First-principles data

[r²SCAN] gallium zinc oxide (amorphous, 5 Ga per 1 Zn), O atom (bonded to 3 Ga; 3.90 Å from the defect) at an O vacancy holding two H (charge +2; as one H on metal and a hydroxyl; the missing O was bonded to 2 Ga and 1 Zn; nearest metals Ga at 1.8 Å, Ga at 2.1 Å, Zn at 2.5 Å, Ga at 2.9 Å and Ga at 3.1 Å) (remark: such values missed their lab check; a learned potential made the glass): ¹⁷O quadrupolar coupling constant C_Q = 5.81 MHz, asymmetry parameter η of the electric field gradient tensor = 0.10
[HSE06 on r²SCAN geometries] gallium zinc oxide (amorphous, 1 Ga per 1 Zn), O atom (bonded to 2 Ga and 2 Zn at 1.92 to 2.14 Å) (the higher in coupling of 2 such), quenched structure 4, no defects (remark: such values missed their lab check; a learned potential made the glass): ¹⁷O quadrupolar coupling constant C_Q = 3.24 MHz
[HSE06 on r²SCAN geometries] amorphous phase of In-Ga-Zn-O with 2:3:1 cation stoichiometry, O atom (bonded to 2 In and 1 Ga; 2.75 Å from the defect) at interstitial H (charge -1; as H on metal; nearest metals In at 1.8 Å, Zn at 1.9 Å, Ga at 2.3 Å, In at 2.6 Å and In at 3.5 Å) (remark: such values missed their lab check; a learned potential made the glass; usually not the lowest form at this charge; includes a lasting rearrangement of the glass): ¹⁷O quadrupolar coupling constant C_Q = 4.09 MHz
[r²SCAN] indium zinc oxide (amorphous, 1 In per 2 Zn), O atom (bonded to 2 In and 2 Zn; 2.87 Å from the defect) at an O vacancy holding one H (charge +1; as H on metal; the missing O was bonded to 4 Zn; nearest metals Zn at 1.9 Å, Zn at 1.9 Å, Zn at 2.4 Å, Zn at 3.1 Å and Zn at 3.2 Å) (remark: such values missed their lab check; a learned potential made the glass): ¹⁷O quadrupolar coupling constant C_Q = -2.09 MHz, asymmetry parameter η of the electric field gradient tensor = 0.59
[LAK on r²SCAN geometries] amorphous phase of In-Ga-Zn-O with 1:2:1 cation stoichiometry, O atom (bonded to 1 In, 1 Ga and 2 Zn; 3.38 Å from the defect) at an O vacancy holding one H (charge -1; as H on metal; the missing O was bonded to 1 In, 1 Ga and 1 Zn; nearest metals Ga at 1.6 Å, Zn at 1.7 Å, In at 2.5 Å, Zn at 3.2 Å and Ga at 3.2 Å) (remark: such values missed their lab check; a learned potential made the glass; metals trap two of the electrons, and in HSE06 such forms are almost never as stable as charge +1): ¹⁷O quadrupolar coupling constant C_Q = 2.36 MHz
[HSE06 on r²SCAN geometries] amorphous In-Zn oxide (In:Zn = 2:1), O atom (bonded to 1 In and 3 Zn at 1.92 to 2.10 Å), defect-free, quenched sample 3 (remark: such values missed their lab check; a learned potential made the glass): ¹⁷O quadrupolar coupling constant C_Q = 2.59 MHz
[r²SCAN] indium gallium oxide (amorphous, 1 In per 1 Ga), O atom (bonded to 3 Ga; 3.76 Å from the defect) at an O vacancy holding one H (charge +1; as H on metal; the missing O was bonded to 1 In and 2 Ga; nearest metals Ga at 1.9 Å, In at 2.3 Å, Ga at 2.8 Å, In at 3.5 Å and In at 3.6 Å) (remark: such values missed their lab check; a learned potential made the glass): ¹⁷O quadrupolar coupling constant C_Q = 4.92 MHz, asymmetry parameter η of the electric field gradient tensor = 0.65
[r²SCAN] amorphous phase of In-Ga-Zn-O with 2:1:3 cation stoichiometry, O atom (bonded to 4 Zn; 3.70 Å from the defect) at an O vacancy with one H 3.7 Å away (charge +1; as H on metal; the missing O was bonded to 3 In and 2 Zn; the metals nearest to the vacant site are Zn at 2.2 Å, In at 2.2 Å, In at 2.3 Å, In at 2.5 Å and Zn at 2.5 Å) (remark: such values missed their lab check; a learned potential made the glass; the sign means little, as η is near 1): ¹⁷O quadrupolar coupling constant C_Q = -1.86 MHz, asymmetry parameter η of the electric field gradient tensor = 0.97
[LAK on r²SCAN geometries] amorphous In-Ga-Zn oxide (In:Ga:Zn = 1:4:1), O atom (bonded to 1 In, 1 Ga and 1 Zn; 3.15 Å from the defect) at interstitial H (charge -1; as H on metal; nearest metals Ga at 1.6 Å, Zn at 2.7 Å, Ga at 3.1 Å, Ga at 3.2 Å and Zn at 3.3 Å) (remark: such values missed their lab check; a learned potential made the glass; usually not the lowest form at this charge): ¹⁷O quadrupolar coupling constant C_Q = 4.36 MHz
[r²SCAN] amorphous phase of In-Ga-Zn-O with 3:2:1 cation stoichiometry, O atom (bonded to 3 In and 1 Ga; 2.60 Å from the defect) at an O vacancy holding one H (charge +1; as H on metal; the missing O was bonded to 1 In, 2 Ga and 1 Zn; nearest metals Ga at 1.8 Å, In at 2.0 Å, Ga at 2.6 Å, Zn at 3.1 Å and Ga at 3.2 Å) (remark: such values missed their lab check; a learned potential made the glass): ¹⁷O quadrupolar coupling constant C_Q = 1.65 MHz, asymmetry parameter η of the electric field gradient tensor = 0.85
[HSE06 on r²SCAN geometries] amorphous phase of In-Ga-Zn-O with 1:1:4 cation stoichiometry, O atom (bonded to 1 In, 1 Ga and 2 Zn; to 1 In, 1 Ga and 1 Zn without the defect; 3.20 Å from the defect) at an O vacancy holding one H (charge -1; as H on metal; the missing O was bonded to 1 In, 1 Ga and 2 Zn; nearest metals Ga at 1.9 Å, Zn at 2.1 Å, In at 2.4 Å, Zn at 2.6 Å and In at 3.3 Å) (remark: such values missed their lab check; a learned potential made the glass; it may ionize in a larger cell; metals trap two of the electrons, and in HSE06 such forms are almost never as stable as charge +1; the sign means little, as η is near 1): ¹⁷O quadrupolar coupling constant C_Q = -3.55 MHz
[LAK on r²SCAN geometries] amorphous phase of In-Ga-Zn-O with 10:1:1 cation stoichiometry, O atom (bonded to 4 In; 3.04 Å from the defect) at an O vacancy (charge 0; the missing O was bonded to 2 In and 1 Ga; nearest metals Ga at 1.5 Å, In at 1.6 Å, In at 2.3 Å, In at 3.2 Å and In at 3.5 Å) (remark: such values missed their lab check; a learned potential made the glass): ¹⁷O quadrupolar coupling constant C_Q = -1.55 MHz
[r²SCAN] indium zinc oxide (amorphous, 1 In per 3 Zn), O atom (bonded to 1 In and 2 Zn; to 1 In and 3 Zn without the defect; 3.05 Å from the defect) at an O vacancy (charge 0; the missing O was bonded to 1 In and 3 Zn; nearest metals Zn at 1.5 Å, Zn at 1.5 Å, In at 2.1 Å, Zn at 2.5 Å and Zn at 3.0 Å) (remark: such values missed their lab check; a learned potential made the glass; it may ionize in a larger cell): ¹⁷O quadrupolar coupling constant C_Q = 3.60 MHz, asymmetry parameter η of the electric field gradient tensor = 0.24
[r²SCAN] amorphous In-Ga oxide (In:Ga = 1:5), O atom (bonded to 1 In and 2 Ga at 1.85 to 2.09 Å), defect-free, quenched sample 6 (remark: such values missed their lab check; a learned potential made the glass): ¹⁷O quadrupolar coupling constant C_Q = 5.92 MHz, asymmetry parameter η of the electric field gradient tensor = 0.41
[LAK on r²SCAN geometries] indium gallium oxide (amorphous, 1 In per 2 Ga), O atom (bonded to 3 Ga; 2.18 Å from the defect) at an O vacancy holding two H (charge +2; as one H on metal and a hydroxyl; the missing O was bonded to 3 Ga; nearest metals Ga at 1.8 Å, Ga at 2.3 Å, Ga at 2.7 Å, Ga at 3.0 Å and Ga at 3.0 Å) (remark: such values missed their lab check; a learned potential made the glass): ¹⁷O quadrupolar coupling constant C_Q = 3.94 MHz
[HSE06 on r²SCAN geometries] amorphous phase of In-Ga-Zn-O with 5:1:6 cation stoichiometry, O atom (bonded to 3 In; 2.86 Å from the defect) at an O vacancy (charge +2; the missing O was bonded to 3 In and 1 Ga; nearest metals In at 2.4 Å, In at 2.5 Å, Ga at 2.6 Å, In at 2.8 Å and Zn at 3.4 Å) (remark: such values missed their lab check; a learned potential made the glass): ¹⁷O quadrupolar coupling constant C_Q = 5.67 MHz
[LAK on r²SCAN geometries] indium gallium oxide (amorphous, 2 In per 1 Ga), O atom (bonded to 4 In; to 4 In and 1 Ga without the defect; 3.65 Å from the defect) at interstitial H (charge +1; as a hydroxyl; nearest metals In at 2.3 Å, In at 2.6 Å, In at 2.7 Å, In at 2.7 Å and Ga at 3.0 Å) (remark: such values missed their lab check; a learned potential made the glass): ¹⁷O quadrupolar coupling constant C_Q = 1.61 MHz
[r²SCAN] amorphous Ga-Zn oxide (Ga:Zn = 2:1), O atom (bonded to 2 Ga and 1 Zn at 1.80 to 1.98 Å), defect-free, quenched sample 6 (remark: such values missed their lab check; a learned potential made the glass): ¹⁷O quadrupolar coupling constant C_Q = 5.23 MHz, asymmetry parameter η of the electric field gradient tensor = 0.82
[LAK on r²SCAN geometries] amorphous phase of In-Ga-Zn-O with 4:1:1 cation stoichiometry, O atom (bonded to 4 In; to 2 In and 1 Zn without the defect; 2.67 Å from the defect) at interstitial H (charge -1; as a hydroxyl; nearest metals Zn at 2.4 Å, In at 2.6 Å, In at 2.7 Å, In at 3.0 Å and In at 3.3 Å) (remark: such values missed their lab check; a learned potential made the glass; metals trap two of the electrons, and in HSE06 such forms are almost never as stable as charge +1; includes a lasting rearrangement of the glass): ¹⁷O quadrupolar coupling constant C_Q = -1.95 MHz
[r²SCAN] amorphous In-Ga-Zn oxide (In:Ga:Zn = 2:1:2), O atom (bonded to 3 In and 1 Zn; 3.00 Å from the defect) at interstitial H (charge +1; as a hydroxyl; nearest metals Zn at 2.5 Å, In at 2.6 Å, In at 2.7 Å, Zn at 2.9 Å and In at 3.1 Å) (remark: such values missed their lab check; a learned potential made the glass; the sign means little, as η is near 1): ¹⁷O quadrupolar coupling constant C_Q = -3.14 MHz, asymmetry parameter η of the electric field gradient tensor = 0.96
[HSE06 on r²SCAN geometries] amorphous InGaZnO4, O atom (bonded to 3 In and 1 Zn; 2.69 Å from the defect) at an O vacancy holding one H (charge -1; as H on metal; the missing O was bonded to 3 In and 1 Zn; nearest metals In at 2.1 Å, In at 2.1 Å, In at 2.4 Å, Zn at 2.4 Å and Zn at 3.0 Å) (remark: such values missed their lab check; a learned potential made the glass; it may ionize in a larger cell; metals trap two of the electrons, and in HSE06 such forms are almost never as stable as charge +1): ¹⁷O quadrupolar coupling constant C_Q = 2.38 MHz
[r²SCAN] gallium zinc oxide (amorphous, 1 Ga per 2 Zn), O atom (bonded to 4 Zn; 2.82 Å from the defect) at an O vacancy holding one H (charge +1; as H on metal; the missing O was bonded to 1 Ga and 3 Zn; nearest metals Ga at 1.8 Å, Zn at 2.0 Å, Zn at 2.3 Å, Zn at 3.1 Å and Ga at 3.4 Å) (remark: such values missed their lab check; a learned potential made the glass; includes a lasting rearrangement of the glass): ¹⁷O quadrupolar coupling constant C_Q = 1.31 MHz, asymmetry parameter η of the electric field gradient tensor = 0.79
[r²SCAN] amorphous In-Zn oxide (In:Zn = 1:1), O atom (bonded to 4 In at 2.06 to 2.51 Å), defect-free, quenched sample 5 (remark: such values missed their lab check; a learned potential made the glass): ¹⁷O quadrupolar coupling constant C_Q = -2.42 MHz, asymmetry parameter η of the electric field gradient tensor = 0.59
[r²SCAN] amorphous phase of In-Ga-Zn-O with 3:1:1 cation stoichiometry, O atom (bonded to 2 In and 1 Ga at 1.86 to 2.19 Å), quenched structure 6, no defects (remark: such values missed their lab check; a learned potential made the glass): ¹⁷O quadrupolar coupling constant C_Q = 5.15 MHz, asymmetry parameter η of the electric field gradient tensor = 0.61